According to transition-state theory on optB88-vdW//r2SCAN+rVV10, H2 adsorbed on Cu(100), with half a layer of Cl in fourfold hollows (c(2×2)) (1.01 nm² supercell) (remark: not checked against measurements) has a log10 of the molecular desorption rate constant in s⁻¹ at 150 °C of 11.8, a log10 of the molecular desorption rate constant in s⁻¹ at 250 °C of 11.8, a log10 of the molecular desorption rate constant in s⁻¹ at 350 °C of 11.7 and a log10 of the molecular desorption rate constant in s⁻¹ at 450 °C of 11.7.

At the transition-state theory on ωB97M-V//r2SCAN+rVV10 level, dicarbonyl(cyclopentadienyl)(ethyl)ruthenium adsorbed on Si(100)-(2×1), with one H on each dimer atom (1.18 nm² cell) (remark: not checked against measurements) shows a log10 of the molecular desorption rate constant in s⁻¹ at 150 °C of 11.3 and a log10 of the molecular desorption rate constant in s⁻¹ at 250 °C of 12.5.